Relaxed structures from a DFT study of interstitial Cu at the In core of the 30° Shockley partial in InP (F-43m)

They can include metastable forms and reference structures, such as a clean host or a free molecule. Learned potentials proposed many of the starting structures, and made any amorphous part.

The defect in the perfect supercell (CuIn288P288, charge +1), relaxed in r2SCAN:
577
Lattice="21.7031 -20.4618 0 21.7031 20.4618 0 0 0 16.707" pbc="T T T"
P 21.704 -17.901 0.001
In 24.117 -17.05 0.001
P 16.88 -14.489 0
P 24.113 -14.493 0
In 19.292 -13.637 0.001
In 26.524 -13.643 0.001
P 12.057 -11.081 0
P 19.291 -11.081 0
P 26.521 -11.085 0
In 14.468 -10.228 0
In 21.701 -10.229 0
In 28.93 -10.235 0.003
P 14.468 -7.671 0
P 21.701 -7.672 0
P 28.924 -7.676 0.002
In 9.648 -6.819 0
In 16.879 -6.819 0
In 24.11 -6.82 -0.001
In 31.327 -6.824 0.016
P 9.645 -4.262 0
P 16.879 -4.262 0
P 24.113 -4.263 -0.001
P 38.603 -4.263 0.032
In 4.826 -3.409 0
In 12.057 -3.41 0
In 19.29 -3.41 -0.001
In 26.521 -3.409 -0.001
In 33.758 -3.409 0.031
P 4.822 -0.853 0
P 12.056 -0.852 0
P 19.29 -0.852 -0.001
P 40.998 -0.847 0.004
In 0.008 0.006 0.003
In 7.235 -0.001 0
In 14.468 -0.001 0
In 21.701 -0.001 -0.001
In 36.167 0.022 0.016
P 7.232 2.557 0
P 14.467 2.558 0
P 21.703 2.557 0
P 36.17 2.571 0.002
In 9.644 3.406 0.001
In 16.879 3.407 0
In 24.114 3.409 -0.001
In 31.346 3.414 -0.001
In 38.585 3.419 0.003
P 9.643 5.965 0.001
P 16.881 5.967 0.002
P 24.116 5.967 0
P 31.349 5.969 -0.001
In 12.054 6.811 0.003
In 19.296 6.81 0.003
In 26.527 6.82 -0.001
In 33.759 6.825 -0.001
P 12.053 9.373 0.004
P 19.301 9.37 0.009
P 26.528 9.378 0
In 14.466 10.207 0.019
In 21.713 10.224 0.004
In 28.94 10.232 0
P 14.476 12.77 0.032
P 21.714 12.783 0.009
P 28.939 12.789 0
In 16.881 13.641 -0.001
In 24.126 13.64 0.003
P 24.115 16.198 0.002
In 19.313 17.062 0.02
In 20.5 -17.047 2.09
P 20.497 -14.491 2.089
P 27.73 -14.495 2.089
In 15.674 -13.636 2.089
In 22.908 -13.639 2.089
P 15.674 -11.08 2.089
P 22.906 -11.083 2.089
P 30.139 -11.086 2.09
In 10.852 -10.228 2.088
In 18.085 -10.228 2.089
In 25.316 -10.231 2.089
P 10.852 -7.672 2.088
P 18.084 -7.671 2.088
P 25.314 -7.674 2.088
P 32.549 -7.678 2.091
In 13.263 -6.819 2.088
In 20.495 -6.819 2.088
In 27.721 -6.821 2.091
In 34.957 -6.83 2.111
P 6.029 -4.263 2.089
P 13.262 -4.262 2.088
P 20.496 -4.262 2.088
P 27.734 -4.263 2.083
P 34.979 -4.272 2.093
In 8.441 -3.41 2.089
In 15.673 -3.41 2.088
In 22.906 -3.41 2.087
In 30.142 -3.408 2.083
In 37.383 -3.399 2.111
P 1.208 -0.851 2.09
P 8.439 -0.852 2.089
P 15.673 -0.852 2.088
P 22.908 -0.853 2.087
P 30.143 -0.852 2.083
P 37.38 -0.846 2.091
In 3.621 0.002 2.09
In 10.851 -0.002 2.089
In 18.084 -0.001 2.088
In 25.317 0 2.086
In 32.552 0 2.083
In 39.793 0.009 2.094
P 3.617 2.558 2.089
P 10.85 2.557 2.089
P 18.085 2.557 2.088
P 25.32 2.557 2.087
P 32.556 2.556 2.083
P 39.79 2.563 2.09
In 6.029 3.41 2.089
In 13.262 3.406 2.089
In 20.497 3.406 2.089
In 27.73 3.412 2.087
In 34.963 3.42 2.091
P 13.262 5.965 2.09
P 20.5 5.964 2.091
P 27.732 5.968 2.087
P 34.965 5.974 2.089
In 8.437 6.816 2.09
In 15.675 6.81 2.093
In 22.912 6.817 2.089
In 30.143 6.822 2.087
P 15.679 9.37 2.1
P 22.914 9.375 2.092
P 30.144 9.379 2.088
In 10.844 10.224 2.094
In 18.089 10.227 2.091
In 25.325 10.229 2.089
P 18.087 12.788 2.084
P 25.325 12.787 2.091
In 20.502 13.64 2.091
In 27.737 13.642 2.09
P 20.507 16.197 2.1
In 22.919 17.054 2.094
P 21.704 -17.902 4.178
In 24.116 -17.05 4.177
P 16.88 -14.49 4.177
P 24.113 -14.493 4.177
In 19.291 -13.638 4.177
In 26.524 -13.642 4.177
P 12.057 -11.08 4.177
P 19.29 -11.082 4.177
P 26.523 -11.084 4.177
In 14.468 -10.228 4.177
In 21.701 -10.229 4.177
In 28.932 -10.233 4.178
P 14.468 -7.671 4.177
P 21.7 -7.672 4.177
P 28.932 -7.675 4.176
In 9.648 -6.819 4.177
In 16.879 -6.819 4.177
In 24.109 -6.82 4.177
In 31.339 -6.821 4.177
P 9.645 -4.262 4.178
P 16.879 -4.261 4.177
P 24.115 -4.263 4.174
P 31.347 -4.264 4.171
P 38.59 -4.265 4.185
In 4.828 -3.409 4.179
In 12.057 -3.41 4.177
In 19.29 -3.41 4.176
In 26.524 -3.409 4.172
In 33.753 -3.405 4.175
P 4.823 -0.852 4.178
P 12.056 -0.852 4.177
P 19.29 -0.852 4.177
P 26.525 -0.853 4.173
P 33.761 -0.851 4.171
P 40.997 -0.85 4.178
In 0.004 0.004 4.178
In 7.235 0 4.177
In 14.467 -0.002 4.177
In 21.701 -0.002 4.176
In 28.934 0.002 4.172
In 36.169 0.01 4.178
P 7.233 2.557 4.177
P 14.468 2.557 4.177
P 21.703 2.555 4.176
P 28.937 2.558 4.173
P 36.171 2.563 4.176
In 9.645 3.408 4.177
In 16.88 3.405 4.178
In 24.114 3.408 4.176
In 31.347 3.411 4.172
In 38.583 3.417 4.178
P 9.644 5.966 4.177
P 16.882 5.964 4.18
P 24.116 5.966 4.177
P 31.349 5.968 4.174
In 12.055 6.815 4.178
In 19.293 6.816 4.177
In 26.527 6.82 4.176
In 33.759 6.826 4.177
P 12.056 9.375 4.178
P 19.294 9.376 4.177
P 26.529 9.377 4.177
In 14.466 10.223 4.183
In 21.707 10.228 4.178
In 28.94 10.232 4.176
P 14.473 12.782 4.185
P 21.706 12.786 4.178
P 28.94 12.789 4.177
In 16.882 13.64 4.173
In 24.119 13.641 4.177
P 24.119 16.198 4.181
In 19.298 17.057 4.184
In 20.499 -17.047 6.265
P 20.497 -14.492 6.265
P 27.73 -14.494 6.265
In 15.674 -13.637 6.265
In 22.908 -13.64 6.265
P 15.674 -11.081 6.265
P 22.907 -11.083 6.265
P 30.14 -11.085 6.265
In 10.852 -10.228 6.265
In 18.085 -10.229 6.265
In 25.317 -10.231 6.265
P 10.852 -7.671 6.266
P 18.084 -7.672 6.265
P 25.316 -7.674 6.264
P 32.55 -7.676 6.262
In 13.263 -6.819 6.265
In 20.494 -6.819 6.265
In 27.724 -6.82 6.263
In 34.957 -6.82 6.26
P 6.028 -4.263 6.268
P 13.262 -4.261 6.266
P 20.496 -4.262 6.264
P 27.729 -4.263 6.262
P 34.966 -4.263 6.259
In 8.441 -3.41 6.267
In 15.673 -3.41 6.265
In 22.907 -3.41 6.263
In 30.136 -3.407 6.258
In 37.374 -3.402 6.26
P 1.207 -0.852 6.266
P 8.439 -0.852 6.266
P 15.673 -0.852 6.266
P 22.908 -0.853 6.263
P 30.141 -0.851 6.261
P 37.378 -0.848 6.262
In 3.62 0.002 6.266
In 10.851 -0.001 6.266
In 18.084 -0.001 6.266
In 25.318 0 6.262
In 32.549 0.005 6.258
In 39.79 0.007 6.263
P 3.617 2.558 6.266
P 10.85 2.557 6.266
P 18.085 2.558 6.268
P 25.32 2.557 6.263
P 32.554 2.56 6.262
P 39.789 2.561 6.265
In 6.029 3.41 6.265
In 13.262 3.407 6.265
In 20.497 3.406 6.264
In 27.73 3.411 6.262
In 34.964 3.418 6.263
P 13.262 5.966 6.266
P 20.5 5.964 6.263
P 27.733 5.968 6.264
P 34.965 5.972 6.264
In 8.437 6.818 6.265
In 15.674 6.814 6.267
In 22.911 6.817 6.264
In 30.143 6.822 6.263
P 15.676 9.374 6.269
P 22.913 9.376 6.264
P 30.144 9.378 6.264
In 10.845 10.227 6.263
In 18.088 10.225 6.264
In 25.325 10.23 6.265
P 18.09 12.785 6.258
P 25.325 12.787 6.264
In 20.503 13.641 6.264
In 27.736 13.642 6.265
P 20.502 16.198 6.269
In 22.915 17.054 6.267
In 31.336 -6.819 8.342
P 31.343 -4.262 8.348
P 38.587 -4.262 8.343
In 26.52 -3.409 8.349
In 33.748 -3.402 8.336
P 33.758 -0.848 8.348
In 28.932 0.004 8.347
In 36.166 0.012 8.342
In 31.346 3.415 8.349
P 19.299 9.37 8.347
In 14.463 10.225 8.35
P 14.469 12.785 8.343
P 21.713 12.785 8.347
In 16.873 13.646 8.33
In 19.296 17.059 8.35
P 21.703 -17.902 8.354
In 24.116 -17.05 8.353
P 16.88 -14.491 8.354
P 24.113 -14.493 8.354
In 19.291 -13.638 8.353
In 26.524 -13.642 8.353
P 12.057 -11.08 8.353
P 19.29 -11.082 8.354
P 26.523 -11.084 8.354
In 14.468 -10.228 8.353
In 21.701 -10.23 8.353
In 28.933 -10.233 8.352
P 14.468 -7.671 8.354
P 21.7 -7.673 8.353
P 28.93 -7.675 8.351
In 9.648 -6.819 8.354
In 16.879 -6.819 8.354
In 24.109 -6.82 8.352
P 9.646 -4.262 8.354
P 16.88 -4.261 8.353
P 24.112 -4.263 8.351
In 4.823 -3.409 8.356
In 12.057 -3.41 8.354
In 19.29 -3.41 8.353
P 4.822 -0.852 8.355
P 12.056 -0.852 8.354
P 19.291 -0.852 8.353
P 26.524 -0.852 8.351
P 40.996 -0.849 8.352
In 0.004 0.004 8.352
In 7.234 0 8.354
In 14.468 0 8.354
In 21.702 -0.001 8.352
P 7.233 2.557 8.354
P 14.468 2.559 8.354
P 21.704 2.556 8.352
P 28.936 2.559 8.351
P 36.171 2.565 8.351
In 9.644 3.408 8.353
In 16.879 3.41 8.356
In 24.114 3.408 8.352
In 38.583 3.416 8.352
P 9.644 5.967 8.353
P 16.879 5.971 8.358
P 24.116 5.966 8.352
P 31.349 5.97 8.352
In 12.054 6.815 8.352
In 19.295 6.811 8.351
In 26.528 6.82 8.352
In 33.759 6.826 8.352
P 12.054 9.376 8.352
P 26.528 9.377 8.353
In 21.711 10.225 8.352
In 28.94 10.231 8.353
P 28.939 12.788 8.354
In 24.125 13.641 8.352
P 24.112 16.198 8.358
In 20.499 -17.048 10.441
P 20.496 -14.493 10.442
P 27.73 -14.495 10.442
In 15.674 -13.636 10.441
In 22.908 -13.64 10.442
P 15.674 -11.081 10.442
P 22.906 -11.084 10.442
P 30.14 -11.086 10.442
In 10.852 -10.229 10.442
In 18.085 -10.228 10.442
In 25.316 -10.232 10.441
P 10.852 -7.672 10.442
P 18.084 -7.672 10.442
P 25.314 -7.674 10.441
P 32.541 -7.676 10.434
In 13.263 -6.819 10.442
In 20.495 -6.819 10.441
In 27.721 -6.821 10.438
In 34.942 -6.826 10.406
P 6.029 -4.263 10.443
P 13.263 -4.261 10.442
P 20.496 -4.262 10.441
P 27.725 -4.263 10.438
P 34.963 -4.261 10.436
In 8.441 -3.409 10.443
In 15.674 -3.41 10.442
In 22.906 -3.41 10.44
In 30.13 -3.404 10.43
In 37.375 -3.386 10.406
P 1.203 -0.853 10.442
P 8.44 -0.852 10.442
P 15.674 -0.852 10.442
P 22.908 -0.853 10.441
P 30.138 -0.849 10.437
P 37.376 -0.839 10.434
In 3.618 0 10.443
In 10.851 0 10.442
In 18.085 -0.001 10.442
In 25.317 0 10.439
In 32.544 0.01 10.43
In 39.791 0.008 10.435
P 3.616 2.557 10.442
P 10.851 2.559 10.442
P 18.086 2.558 10.442
P 25.32 2.557 10.44
P 32.553 2.563 10.438
P 39.789 2.561 10.442
In 6.028 3.409 10.442
In 13.262 3.409 10.442
In 20.498 3.406 10.441
In 27.73 3.412 10.439
In 34.963 3.42 10.438
P 13.262 5.97 10.442
P 20.5 5.965 10.441
P 27.732 5.968 10.441
P 34.965 5.974 10.441
In 8.437 6.817 10.441
In 15.672 6.82 10.445
In 22.912 6.816 10.441
In 30.143 6.822 10.441
P 15.674 9.39 10.445
P 22.913 9.375 10.441
P 30.144 9.379 10.441
In 10.845 10.226 10.435
In 18.098 10.206 10.436
In 25.326 10.229 10.441
P 18.113 12.769 10.393
P 25.324 12.787 10.441
In 20.525 13.638 10.436
In 27.737 13.641 10.442
P 20.486 16.195 10.445
In 22.909 17.054 10.446
P 21.699 -17.907 12.531
In 24.113 -17.053 12.53
P 16.88 -14.49 12.53
P 24.111 -14.496 12.53
In 19.292 -13.637 12.53
In 26.523 -13.644 12.53
P 12.057 -11.081 12.53
P 19.29 -11.081 12.53
P 26.522 -11.086 12.53
In 14.468 -10.228 12.53
In 21.701 -10.229 12.53
In 28.931 -10.235 12.528
P 14.468 -7.671 12.53
P 21.7 -7.672 12.53
P 28.927 -7.676 12.527
In 9.648 -6.819 12.53
In 16.879 -6.819 12.53
In 24.11 -6.82 12.529
In 31.328 -6.815 12.511
P 9.646 -4.262 12.531
P 16.879 -4.262 12.53
P 24.112 -4.263 12.529
P 31.334 -4.261 12.523
P 38.548 -4.274 12.529
In 4.826 -3.409 12.531
In 12.057 -3.41 12.53
In 19.29 -3.41 12.53
In 26.521 -3.409 12.528
In 33.726 -3.386 12.508
P 4.823 -0.852 12.531
P 12.056 -0.851 12.53
P 19.291 -0.852 12.53
P 26.523 -0.852 12.528
P 40.983 -0.857 12.531
P 33.754 -0.839 12.523
In 0 -0.002 12.53
In 7.236 0.001 12.53
In 14.468 -0.001 12.53
In 21.702 -0.001 12.529
In 28.931 0.004 12.526
In 36.16 0.017 12.511
P 7.235 2.559 12.53
P 14.468 2.559 12.53
P 21.703 2.556 12.53
P 28.936 2.56 12.528
P 36.17 2.568 12.527
In 9.647 3.411 12.53
In 16.879 3.408 12.53
In 24.114 3.409 12.529
In 31.346 3.414 12.528
In 38.584 3.418 12.528
P 9.647 5.972 12.53
P 16.881 5.969 12.531
P 24.116 5.967 12.53
P 31.349 5.97 12.529
In 12.059 6.821 12.53
In 19.296 6.811 12.53
In 26.527 6.82 12.529
In 33.759 6.825 12.53
P 12.057 9.39 12.53
P 19.299 9.373 12.53
P 26.528 9.378 12.53
In 14.478 10.201 12.548
In 21.713 10.224 12.53
In 28.94 10.231 12.53
P 14.468 12.825 12.529
P 21.711 12.784 12.53
P 28.939 12.789 12.53
In 16.997 13.559 12.509
In 24.125 13.64 12.531
P 24.114 16.198 12.531
In 19.322 17.053 12.549
Cu 36.497 -5.346 13.093
In 20.503 -17.043 14.62
P 20.498 -14.489 14.619
P 27.727 -14.497 14.619
In 15.674 -13.637 14.618
In 22.909 -13.639 14.619
P 15.674 -11.081 14.619
P 22.907 -11.082 14.618
P 30.131 -11.091 14.619
In 10.852 -10.228 14.618
In 18.085 -10.228 14.619
In 25.317 -10.231 14.618
P 10.852 -7.672 14.619
P 18.084 -7.672 14.618
P 25.316 -7.673 14.618
P 32.498 -7.692 14.615
In 13.263 -6.819 14.619
In 20.495 -6.819 14.618
In 27.724 -6.82 14.617
P 6.029 -4.263 14.619
P 13.262 -4.262 14.619
P 20.496 -4.262 14.618
P 27.728 -4.263 14.617
P 34.981 -4.274 14.585
In 8.441 -3.409 14.619
In 15.674 -3.41 14.618
In 22.906 -3.41 14.617
In 30.133 -3.404 14.614
P 1.203 -0.853 14.619
P 8.439 -0.852 14.619
P 15.673 -0.852 14.618
P 22.907 -0.853 14.618
P 30.139 -0.85 14.615
P 37.376 -0.793 14.615
In 3.619 0 14.619
In 10.851 0 14.618
In 18.085 -0.001 14.618
In 25.317 0.001 14.617
In 32.545 0.007 14.614
In 39.807 0.021 14.625
P 3.615 2.557 14.619
P 10.851 2.559 14.619
P 18.085 2.558 14.618
P 25.32 2.558 14.617
P 32.553 2.561 14.617
P 39.792 2.571 14.619
In 6.027 3.407 14.619
In 13.262 3.408 14.618
In 20.498 3.406 14.618
In 27.73 3.412 14.617
In 34.963 3.418 14.618
P 13.262 5.97 14.619
P 20.5 5.965 14.619
P 27.732 5.969 14.618
P 34.965 5.972 14.618
In 8.434 6.812 14.62
In 15.675 6.812 14.62
In 22.912 6.817 14.618
In 30.143 6.822 14.618
P 15.684 9.38 14.635
P 22.913 9.375 14.62
P 30.144 9.379 14.618
In 10.837 10.206 14.625
In 18.105 10.207 14.627
In 25.326 10.229 14.619
P 18.113 12.77 14.64
P 25.324 12.787 14.62
In 20.526 13.631 14.627
In 27.736 13.642 14.619
P 20.498 16.189 14.635
In 22.917 17.054 14.62
In 34.888 -6.903 14.708
In 37.429 -3.31 14.708
P 31.354 -4.267 16.694
P 26.524 -0.852 16.705
P 33.766 -0.857 16.694
In 28.932 0.004 16.705
P 28.936 2.559 16.705
